Computed values

DFT-r2SCAN run on an extra Cu atom in amorphous SiO2 of low density, mean over cells' lowest sites (remark: not checked against measurements; the glass is a bond-switching model) finished: transition level ε(2+/+) measured from the VBM = 0.03 eV, transition level ε(+/−) measured from the VBM = 4.41 eV
DFT-HSE06 run on monoclinic ZrO2 in P21/c, N on O's site, in its lowest form at each charge (remark: its two charges lie on unlike sites or axes; not checked against measurements) finished: transition level ε(2+/−) measured from the VBM = 1.84 eV, pressure coefficient of ε(+2/-1) − EV = -3 meV/GPa, rate of change with pressure of EC − ET for the (+2/-1) level = 0 meV/GPa
r2SCAN+rVV10 run on free-standing 1T-SnSe₂ monolayer with In at the Sn site (remark: such values missed their lab check) finished: transition level ε(2+/+) measured from the VBM = -0.55 eV, transition level ε(2+/+) measured down from the CBM = 1.65 eV, vacuum-referenced (+2/+1) charge transition level = -6.89 eV, transition level ε(+/−) measured from the VBM = 0.29 eV, transition level ε(+/−) measured down from the CBM = 0.82 eV, vacuum-referenced (+1/-1) charge transition level = -6.05 eV
DD-RSH-CAM run on zinc-blende ZnSe in #216, Cr_{Zn} defect (remark: less sure for a partly filled d or f shell; this method missed its lab check) finished: transition level ε(+/0) measured from the VBM = 0.41 eV, transition level ε(+/0) measured down from the CBM = 2.67 eV, transition level ε(0/−) measured from the VBM = 2.78 eV, transition level ε(0/−) measured down from the CBM = 0.30 eV [measured: ZnSe (F-43m): defect level above the valence band 0.44 eV (for Cr, single donor (0/+)), defect level above the valence band 2.26 eV (for Cr, acceptor (-/0), substitutional on cation site), defect level above the valence band 2.1 eV (for Cr, acceptor (-/0), substitutional on cation site)]
DFT-HSE06 run on hafnium zirconate in #4, Znᵢ defect, ordered phase of the alloy (remark: a lower state may be missing; the host's gap may be too narrow; this method missed its lab check) finished: transition level ε(2+/0) measured from the VBM = 4.36 eV, transition level ε(2+/0) measured down from the CBM = 1.38 eV
DFT-r2SCAN run on cubic gallium monoarsenide, Wᵢ defect, lowest-energy configuration for each charge state finished: transition level ε(2+/+) measured from the VBM = 0.25 eV, pressure coefficient of ε(+2/+1) − EV = -21 meV/GPa, rate of change with pressure of EC − ET for the (+2/+1) level = 132 meV/GPa
DFT-HSE06 run on F adatom on freestanding monolayer 1T-ZrSe₂ (remark: a shallow level, mostly set by the cell's size; depends on the cell's size; such values missed their lab check) finished: transition level ε(0/−) measured from the VBM = 0.19 eV, transition level ε(0/−) measured down from the CBM = 1.02 eV, vacuum-referenced (0/-1) charge transition level = -5.99 eV
DFT-HSE06 run on β-Si3N4 in P63/m, As on N's site, on the N site with 3 Si neighbours at a mean 1.74 Å, net spin 1 μB at charge +1 and 0 μB at charge 0, in a metastable form at charge +1 (remark: one charge is never the lowest (negative U)) finished: transition level ε(+/0) measured from the VBM = 0.88 eV, transition level ε(+/0) measured down from the CBM = 4.89 eV
DFT-r2SCAN run on 4H-carborundum, V_{Si}-O_{C} pair, lowest-energy configuration for each charge state (remark: not checked against measurements) finished: transition level ε(+/0) measured from the VBM = 0.63 eV, pressure coefficient of ε(+1/0) − EV = -7 meV/GPa, rate of change with pressure of EC − ET for the (+1/0) level = 9 meV/GPa
DD-RSH-CAM run on anatase (titanium(IV) oxide), Mnᵢ defect (remark: a lower state may be missing; less sure for a partly filled d or f shell; this method missed its lab check) finished: transition level ε(4+/3+) measured from the VBM = 1.28 eV, transition level ε(4+/3+) measured down from the CBM = 3.38 eV, transition level ε(3+/+) measured from the VBM = 3.82 eV, transition level ε(3+/+) measured down from the CBM = 0.84 eV
DFT-HSE06 run on free-standing 1T-PtSe₂ monolayer with Pd at the Pt site (remark: such values missed their lab check) finished: transition level ε(0/−) measured from the VBM = 1.88 eV, transition level ε(0/−) measured down from the CBM = 0.10 eV, vacuum-referenced (0/-1) charge transition level = -4.26 eV
r2SCAN with HSE06 band edges + a polaron self-interaction correction run on wurtzite GaN in P63mc, Ti on Ga's site (remark: less sure for a partly filled d or f shell; the host's gap may be too narrow; this method missed its lab check) finished: transition level ε(+/0) measured from the VBM = 2.93 eV, transition level ε(+/0) measured down from the CBM = 0.29 eV
G0W0 from r2SCAN + r2SCAN relaxation energies run on α-aluminum(III) oxide, P_{O} defect (remark: an unsure finite-size correction; the host's gap may be too narrow; not converged with the cell's size; not checked against measurements) finished: transition level ε(5+/4+) measured from the VBM = 2.87 eV, transition level ε(4+/3+) measured from the VBM = 3.62 eV, transition level ε(3+/+) measured from the VBM = 4.12 eV
r2SCAN with HSE06 band edges run on rhombohedral lithium metaniobate in #161, Y_{Nb} defect (remark: less sure for a partly filled d or f shell; the host's gap is unsure; the carriers probably lie mostly on the host's atoms) finished: transition level ε(4+/2+) measured from the VBM = 1.07 eV, transition level ε(4+/2+) measured down from the CBM = 3.96 eV
DFT-HSE06 run on O interstitial in amorphous In-Ga-Zn-O (In:Ga:Zn = 1:1:2), site mean (remark: a learned potential made the glass; not checked against measurements, and a related check on crystals missed) finished: transition level ε(0/2−) measured from the VBM = 1.45 eV
G0W0 from r2SCAN + r2SCAN+rVV10 relaxation energies run on cristobalite-like germanium(IV) selenide in #122, Mgᵢ defect (remark: a lower state may be missing; not converged with the cell's size; not checked against measurements) finished: transition level ε(2+/0) measured from the VBM = 1.57 eV
HSE06 + a hydrogenic model with r2SCAN's band mass run on ZnInGaO₄ in R3m, no. 160, B on the Zn site (remark: the host's gap may be too narrow; this method missed its lab check) finished: transition level ε(+/0) measured from the VBM = 3.01 eV, transition level ε(+/0) measured down from the CBM = 0.03 eV
DFT-HSE06 run on Te adsorbed on free-standing single-layer 2H-WS₂ (remark: such values missed their lab check) finished: transition level ε(+/0) measured from the VBM = -0.14 eV, transition level ε(+/0) measured down from the CBM = 2.50 eV, vacuum-referenced (+1/0) charge transition level = -6.25 eV, transition level ε(0/−) measured from the VBM = 2.65 eV, transition level ε(0/−) measured down from the CBM = -0.28 eV, vacuum-referenced (0/-1) charge transition level = -3.47 eV
HISS run on monoclinic hafnium(IV) oxide in #14, N_{O} defect, at the O site with 3 Hf neighbors (average distance 2.08 Å), spin moment 1 μB in the 0 charge state and 0 μB in the -1 charge state, with the -1 charge state in a metastable structure (remark: one charge is never the lowest (negative U); this method missed its lab check) finished: transition level ε(0/−) measured from the VBM = 2.86 eV, transition level ε(0/−) measured down from the CBM = 3.71 eV
G0W0 from r2SCAN + r2SCAN relaxation energies run on cubic yttrium sesquioxide, Nb_{Y} defect, at the 8a Wyckoff position with 6 O nearest neighbours, average distance 2.28 Å (remark: less sure for a partly filled d or f shell; the host's gap may be too narrow; not converged with the cell's size; not checked against measurements) finished: transition level ε(2+/+) measured from the VBM = 3.85 eV
dielectric-dependent range-separated hybrid r2SCAN run on C on Cl's site in free-standing monolayer ZrNCl (β) (remark: such values missed their lab check) finished: transition level ε(0/−) measured from the VBM = 3.41 eV, transition level ε(0/−) measured down from the CBM = 0.47 eV, vacuum-referenced (0/-1) charge transition level = -4.56 eV, transition level ε(−/2−) measured from the VBM = 4.06 eV, transition level ε(−/2−) measured down from the CBM = -0.18 eV, vacuum-referenced (-1/-2) charge transition level = -3.91 eV
DFT-HSE06 run on bixbyite diindium trioxide in #206, Auᵢ defect (remark: a lower state may be missing; spin-orbit coupling matters here, and is left out; less sure for a partly filled d or f shell; a charge may not be stable; the carriers may be the host's own; the host's gap may be too narrow; this method missed its lab check) finished: transition level ε(4+/3+) measured from the VBM = 0.23 eV, transition level ε(4+/3+) measured down from the CBM = 2.37 eV
r2SCAN+rVV10 run on Be on Sn's site in free-standing monolayer 1T-SnS2 (remark: the same atoms are lower as another defect; such values missed their lab check) finished: transition level ε(2+/+) measured from the VBM = 0.34 eV, transition level ε(2+/+) measured down from the CBM = 1.61 eV, vacuum-referenced (+2/+1) charge transition level = -6.77 eV, transition level ε(+/0) measured from the VBM = 0.52 eV, transition level ε(+/0) measured down from the CBM = 1.43 eV, vacuum-referenced (+1/0) charge transition level = -6.59 eV
DFT-r2SCAN run on diamond cubic elemental silicon in #227, Mn_{Si} defect, net magnetization 4 μB (q = -1), 5 μB (q = -2) (remark: one charge would lose its carrier to a band; this method missed its lab check) finished: transition level ε(−/2−) measured from the VBM = 0.90 eV, transition level ε(−/2−) measured down from the CBM = -0.13 eV
DFT-HSE06 run on alpha-quartz GeO2 in P3121, interstitial F (remark: a lower state may be missing; the host's gap may be too narrow; this method missed its lab check) finished: transition level ε(+/0) measured from the VBM = 1.93 eV, transition level ε(+/0) measured down from the CBM = 3.92 eV, transition level ε(0/−) measured from the VBM = 2.18 eV, transition level ε(0/−) measured down from the CBM = 3.66 eV
PBEsol on r2SCAN geometries run on Al atom dissolved interstitially in amorphous Y₂Si₂O₇, ground-state site in each structural model, averaged over models (remark: not checked against measurements; a learned potential made the glass; a charge between them is left out, as it didn't stay on the guest) finished: transition level ε(3+/+) measured from the VBM = 3.12 eV
dielectric-dependent range-separated hybrid r2SCAN run on an adatom of Al on free-standing monolayer 2H-MoTe2 (remark: such values missed their lab check) finished: transition level ε(+/0) measured from the VBM = 1.18 eV, transition level ε(+/0) measured down from the CBM = 0.73 eV, vacuum-referenced (+1/0) charge transition level = -4.22 eV
HISS run on alpha-quartz SiO2 in P3221, Te on O's site, net spin 1 μB at charge +3 and 2 μB at charge +2 (remark: it has rearranged away from the named sites; an unsure charge correction; this method missed its lab check) finished: transition level ε(3+/2+) measured from the VBM = 1.21 eV, transition level ε(3+/2+) measured down from the CBM = 7.76 eV
r2SCAN+rVV10 + SOC run on Ag on Sn's site in free-standing monolayer SnO (remark: such values missed their lab check) finished: transition level ε(−/2−) measured from the VBM = 3.71 eV, transition level ε(−/2−) measured down from the CBM = -0.31 eV, vacuum-referenced (-1/-2) charge transition level = -2.15 eV
DD-RSH-CAM run on rhombohedral BaTiO3 in R3m, interstitial As (remark: a lower state may be missing; this method missed its lab check) finished: transition level ε(3+/+) measured from the VBM = 3.82 eV, transition level ε(3+/+) measured down from the CBM = 1.48 eV, transition level ε(+/−) measured from the VBM = 4.03 eV, transition level ε(+/−) measured down from the CBM = 1.27 eV
DD-PBE0 on r2SCAN geometries run on lithium interstitial in hydrogenated SiCN glass, 39 at.% hydrogen, ground-state site in each structural model, averaged over models (remark: not checked against measurements; the glass is a bond-switching model; charge or spin leaves the guest in some cells) finished: transition level ε(+/0) measured from the VBM = 4.02 eV
r2SCAN+rVV10 run on freestanding 1T-HfSe₂ monolayer with one Se vacancy (remark: a shallow level, mostly set by the cell's size; depends on the cell's size; such values missed their lab check) finished: transition level ε(2+/+) measured from the VBM = 0.46 eV, transition level ε(2+/+) measured down from the CBM = 0.49 eV, vacuum-referenced (+2/+1) charge transition level = -5.43 eV, transition level ε(+/0) measured from the VBM = 0.76 eV, transition level ε(+/0) measured down from the CBM = 0.19 eV, vacuum-referenced (+1/0) charge transition level = -5.13 eV